DFT results

Calculations on MgCa$_2$TeO$_6$ (space group P2$_1$/c) with r2SCAN yield a highest polar longitudinal frequency of 763 cm-1.
With r2SCAN, we obtain for SnCaSr (space group Pnma) a highest polar longitudinal frequency of 192 cm-1.
With r2SCAN, we obtain for RhYBa$_3$O$_6$ (space group R$\bar{3}$c) a highest polar longitudinal frequency of 562 cm-1.
With r²SCAN and r²SCAN+rVV10, we obtain for BaP3 (space group P21/c) a highest polar longitudinal frequency of 441 cm-1.
Calculations on ZrPdSn (space group F-43m) with r2SCAN yield a highest polar longitudinal frequency of 215 cm-1.
Calculations on Ba2Mg(BO3)2 (space group R-3m) with r2SCAN yield a highest polar longitudinal frequency of 1330 cm-1.
With r²SCAN and r²SCAN+rVV10, we obtain for SnS (tin monosulfide) (space group Cmc2$_1$) a highest polar longitudinal frequency of 296 cm-1.
With r²SCAN and r²SCAN+rVV10, we obtain for L-antimony(III) oxyfluoride a highest polar longitudinal frequency of 664 cm-1.